According to DFT-PBEsol, Sc2Zn [I4/mmm] has a lowest q = 0 optical phonon frequency ν_opt (minus sign if imaginary) of 161.2 cm^-1, a power reflection coefficient at 589 nm of 51.02 %, a RI at 589 nm of 2.539, a k at 589 nm of 2.865, a RI at 193 nm of 1.456 and a k at 193 nm of 2.132.
At the DFT-HSE06 level, orthorhombic Cd₄SSe₂Te [Amm2, orthorhombic] (at 2 GPa) shows a unit cell dimension a of 4.317 Å, a cell length b of 8.651 Å, a c of 12.22 Å, a theoretical density of 5.582 g/cm^3, a mean NN distance of 2.599 Å and a minimum first-shell distance around Se of 2.606 Å.